{"compound": "non-crystalline SiO₂ with 4.1 surface OH groups per square nanometer", "system": "reaction OH* + EtOH → OEt* + H2O (EtOH = ethanol), supercell area 1.45 nm², p_gas = 10 Pa", "method": "transition-state theory on ωB97M-V//r²SCAN+rVV10", "remark": "r2SCAN+rVV10 missed its lab check on sticking probabilities; a higher saddle may lie on the way; one patch of a glass that a learned potential made; the saddle covers only part of the step; the slab has a lower form", "Arrhenius activation energy of the reaction from the adsorbed state (250 °C) [eV]": 1.32, "log10 of the rate constant of the reaction from the adsorbed state in s⁻¹ (250 °C)": -1.2, "log10 of the reverse rate constant in s⁻¹ (250 °C)": 4.2, "log10 of the reaction probability per collision (250 °C)": -9.9}
{"compound": "amorphous Si₃N₄ with 4.3×10¹⁴ cm⁻² NH₂ and 4.3×10¹⁴ cm⁻² NH", "system": "reaction N-H* + Hf(NMe2)4 → N-Hf(NMe2)3* + HNMe2 (Hf(NMe2)4 = tetrakis(dimethylamido)hafnium) at a full inhibitor layer of dichlorodimethylsilane (bound by SiMe2Cl2 + H* → SiC2H6Cl* + HCl; 2.6 per nm²), supercell area 1.16 nm², p_gas = 10 Pa", "method": "transition-state theory on r²SCAN+rVV10", "remark": "not checked against measurements; its edge-sharing tetrahedra may be unusually reactive; one patch of a glass that a learned potential made; the slab has a lower form; with estimated vibrations", "Arrhenius activation energy of the reaction from the adsorbed state (250 °C) [eV]": 1.71, "log10 of the prefactor of the reaction from the adsorbed state in s⁻¹ (250 °C)": 8.6, "log10 of the rate constant of the reaction from the adsorbed state in s⁻¹ (250 °C)": -7.9, "log10 of the reverse rate constant in s⁻¹ (250 °C)": 12.3, "log10 of the reaction probability per collision (250 °C)": -20.7}
{"compound": "amorphous Al2O3 with 7.2 OH per nm²", "system": "reaction PH2(tBu) → C4H10P* + H* (by P-H scission, with the H going to the surface's O; PH2(tBu) = (tert-butyl)phosphine), 1.11 nm² cell, gas at 10 Pa", "method": "transition-state theory on rev-vdW-DF2//r²SCAN+rVV10", "remark": "this method missed its lab check on sticking probabilities; a lower path may exist; one patch of a glass that a learned potential made; the slab has a lower form", "Arrhenius activation energy of the reaction from the adsorbed state (250 °C) [eV]": 1.61, "log10 of the rate constant of the reaction from the adsorbed state in s⁻¹ (250 °C)": -2.4, "log10 of the reverse rate constant in s⁻¹ (250 °C)": 8.7, "log10 of the forward rate per site in s⁻¹, ignoring the reverse reaction (250 °C)": -8.2}
{"compound": "non-crystalline HfO₂ with 6.7 surface OH groups per square nanometer", "system": "reaction O-H* + HfI4 → O-HfI3* + HI at a full inhibitor layer of butanethiol (bound by BuSH + OH* → C4H9S* + H2O; 3.3 per nm²), less one molecule per cell,, supercell area 1.19 nm², p_gas = 10 Pa", "method": "transition-state theory on ωB97M-V//r²SCAN+rVV10", "remark": "not checked against measurements; an unconfirmed saddle; one patch of a glass that a learned potential made; with estimated vibrations", "Arrhenius activation energy of the reaction from the adsorbed state (250 °C) [eV]": 0.83, "log10 of the rate constant of the reaction from the adsorbed state in s⁻¹ (250 °C)": 5.1, "log10 of the reverse rate constant in s⁻¹ (250 °C)": 11.5, "log10 of the reaction probability per collision (250 °C)": 0.0}
{"compound": "H-terminated Si₀.₅Ge₀.₅(100)-(2×1) (one H per dimer atom)", "system": "reaction Ge-H* + BCl3 → Ge-Cl* + BHCl2, supercell area 1.22 nm², p_gas = 10 Pa", "method": "transition-state theory on optB88-vdW//r²SCAN+rVV10", "remark": "r2SCAN+rVV10 missed its lab check on sticking probabilities; one random arrangement of the alloy", "Arrhenius activation energy of the reaction from the adsorbed state (250 °C) [eV]": 0.39, "log10 of the rate constant of the reaction from the adsorbed state in s⁻¹ (250 °C)": 7.9, "log10 of the reverse rate constant in s⁻¹ (250 °C)": 8.0, "log10 of the reaction probability per collision (250 °C)": -4.8}
{"compound": "hydroxylated monoclinic ZrO2(-111), with 4.5 bridging OH per nm²", "system": "reaction Ru(tmm)(CO)3 → Ru(tmm)(CO)2* + CO (Ru(tmm)(CO)3 = tricarbonyl(trimethylenemethane)ruthenium) at a full inhibitor layer of trimethoxy(propyl)silane (bound by Si(nPr)(OMe)3 + H* → SiC5H13O2* + CH4O; 2.3 per nm²), less one molecule per cell,, 1.33 nm² cell, gas at 10 Pa", "method": "transition-state theory on HSE06-D3(BJ)//r²SCAN+rVV10", "remark": "not checked against measurements; with estimated vibrations", "Arrhenius activation energy of the reaction from the adsorbed state (250 °C) [eV]": 1.93, "log10 of the rate constant of the reaction from the adsorbed state in s⁻¹ (250 °C)": -5.5, "log10 of the reaction probability per collision (250 °C)": -11.8}
{"compound": "pristine Cu(111)", "system": "reaction C5H4N* + H2O → pyridine + OH* at a full inhibitor layer of pyridine (bound by pyridine → C5H4N* + ½ H2; 4.7 per nm²), supercell area 1.48 nm², p_gas = 10 Pa", "method": "transition-state theory on rev-vdW-DF2//r²SCAN+rVV10", "remark": "r2SCAN+rVV10 missed its lab check on layers' densities and losses; a higher saddle may lie on the way", "Arrhenius activation energy of the reaction from the adsorbed state (250 °C) [eV]": 0.90, "log10 of the rate constant of the reaction from the adsorbed state in s⁻¹ (250 °C)": 2.6, "log10 of the reverse rate constant in s⁻¹ (250 °C)": 2.7, "log10 of the reaction probability per collision (250 °C)": -10.8}
{"compound": "non-crystalline Ta₂O₅ with 4.7 surface OH groups per square nanometer", "system": "reaction C3H9OSi* + H2O → C3H10OSi + OH* at a full inhibitor layer of (dimethylamino)trimethylsilane (bound by SiMe3(NMe2) + H* → SiC3H9* + C2H7N; 3.9 per nm²), supercell area 1.27 nm², p_gas = 10 Pa", "method": "transition-state theory on r²SCAN+rVV10", "remark": "this method missed its lab check on layers' densities and losses; one patch of a glass that a learned potential made; the slab has a lower form", "Arrhenius activation energy of the reaction from the adsorbed state (250 °C) [eV]": 0.83, "log10 of the prefactor of the reaction from the adsorbed state in s⁻¹ (250 °C)": 13.3, "log10 of the rate constant of the reaction from the adsorbed state in s⁻¹ (250 °C)": 5.4, "log10 of the reverse rate constant in s⁻¹ (250 °C)": 8.5, "Arrhenius activation energy of desorption of the gaseous product (250 °C) [eV]": 0.93, "log10 of the prefactor of desorption of the gaseous product in s⁻¹ (250 °C)": 19.6}
{"compound": "bare C54-TiSi2(001)", "system": "reaction MoCl5 → MoCl4* + Cl* at a full inhibitor layer of acetylacetone (enol) (bound by Hacac → C5H7O2* + H*; 2.6 per nm²), less one molecule per cell,, 1.57 nm² cell, gas at 10 Pa", "method": "transition-state theory on r²SCAN+rVV10", "remark": "not checked against measurements; from a constrained structure, not a true saddle; the inhibitors move aside, over an unknown barrier; the slab has a lower form; with estimated vibrations", "Arrhenius activation energy of the reaction from the adsorbed state (400 °C) [eV]": 0.44, "log10 of the prefactor of the reaction from the adsorbed state in s⁻¹ (400 °C)": 13.2, "log10 of the rate constant of the reaction from the adsorbed state in s⁻¹ (400 °C)": 9.9, "log10 of the forward rate per site in s⁻¹, ignoring the reverse reaction (400 °C)": 4.1}
{"compound": "pristine Ru(0001)", "system": "reaction Ru(tmm)(CO)3 → Ru(tmm)(CO)2* + CO* (Ru(tmm)(CO)3 = tricarbonyl(trimethylenemethane)ruthenium) at a full inhibitor layer of HCOOH (bound by HCOOH → CHO2* + ½ H2; 7.6 per nm²), supercell area 1.57 nm², p_gas = 10 Pa", "method": "transition-state theory on rev-vdW-DF2//r²SCAN+rVV10", "remark": "not checked against measurements; the inhibitors move aside, over an unknown barrier; with estimated vibrations", "Arrhenius activation energy of the reaction from the adsorbed state (250 °C) [eV]": 2.25, "log10 of the rate constant of the reaction from the adsorbed state in s⁻¹ (250 °C)": -9.2, "log10 of the reverse rate constant in s⁻¹ (250 °C)": -2.4, "log10 of the reaction probability per collision (250 °C)": -23.0}
{"compound": "pristine W(110)", "system": "reaction Hf(NMe2)4 → C8H23HfN4* + H* (by C-H scission; Hf(NMe2)4 = tetrakis(dimethylamido)hafnium) at a full inhibitor layer of 1,2-ethanedithiol (bound by ethanedithiol → C2H4* + 2 S* + H2; 2.0 per nm²), supercell area 1.48 nm², p_gas = 10 Pa", "method": "transition-state theory on r²SCAN+rVV10", "remark": "not checked against measurements; the inhibitors move aside, over an unknown barrier; with estimated vibrations", "Arrhenius activation energy of the reaction from the adsorbed state (250 °C) [eV]": 0.38, "log10 of the prefactor of the reaction from the adsorbed state in s⁻¹ (250 °C)": 13.1, "log10 of the rate constant of the reaction from the adsorbed state in s⁻¹ (250 °C)": 9.4, "log10 of the reverse rate constant in s⁻¹ (250 °C)": 6.8, "log10 of the reaction probability per collision (250 °C)": -3.0}
{"compound": "pristine Mo(110)", "system": "reaction Mo(PhEt)2 → C16H19Mo* + H* (by C-H scission; Mo(PhEt)2 = bis(ethylbenzene)molybdenum) at a full inhibitor layer of trimethoxy(propyl)silane (bound by Si(nPr)(OMe)3 → SiC5H13O2* + CH2O* + ½ H2; 2.0 per nm²), supercell area 1.54 nm², p_gas = 10 Pa", "method": "transition-state theory on rev-vdW-DF2//r²SCAN+rVV10", "remark": "not checked against measurements; an unconfirmed saddle; with estimated vibrations", "Arrhenius activation energy of the reaction from the adsorbed state (250 °C) [eV]": 1.09, "log10 of the rate constant of the reaction from the adsorbed state in s⁻¹ (250 °C)": 2.0, "log10 of the reverse rate constant in s⁻¹ (250 °C)": 2.1, "log10 of the reaction probability per collision (250 °C)": -10.4}
{"compound": "Cu native-oxide surrogate, Cu₂O(100) with 5.6 bridging OH per square nanometer", "system": "reaction C6H11O* + H2O → C6H12O + OH* at a full inhibitor layer of 3-hexyne (bound by hexyne + H* → C6H11*; 2.8 per nm²), supercell area 1.43 nm², p_gas = 10 Pa", "method": "transition-state theory on r²SCAN+rVV10", "remark": "this method missed its lab check on layers' densities and losses; the adsorbed and transition states count from slightly different forms of the surface; the reference surface relaxed to a lower form", "Arrhenius activation energy of the reaction from the adsorbed state (250 °C) [eV]": 0.82, "log10 of the prefactor of the reaction from the adsorbed state in s⁻¹ (250 °C)": 12.0, "log10 of the rate constant of the reaction from the adsorbed state in s⁻¹ (250 °C)": 4.1}
{"compound": "disordered RuO2 layer on Ru(0001), with 3.8 OH per nm² (a model of ruthenium's native oxide)", "system": "reaction O-H* + Hf(NMe2)4 → O-Hf(NMe2)3* + HNMe2 (Hf(NMe2)4 = tetrakis(dimethylamido)hafnium) at a full inhibitor layer of (dimethylamino)trimethylsilane (bound by SiMe3(NMe2) + H* → SiC3H9* + C2H7N; 2.5 per nm²), less one molecule per cell,, 1.57 nm² cell, gas at 10 Pa", "method": "transition-state theory on r²SCAN+rVV10", "remark": "not checked against measurements; from a constrained structure, not a true saddle; one patch of a glass that a learned potential made; the top may be a constrained point on the way into the layer; with estimated vibrations", "Arrhenius activation energy of the reaction from the adsorbed state (250 °C) [eV]": 0.81, "log10 of the prefactor of the reaction from the adsorbed state in s⁻¹ (250 °C)": 12.1, "log10 of the rate constant of the reaction from the adsorbed state in s⁻¹ (250 °C)": 4.3, "log10 of the reverse rate constant in s⁻¹ (250 °C)": -10.5, "log10 of the reaction probability per collision (250 °C)": -5.8}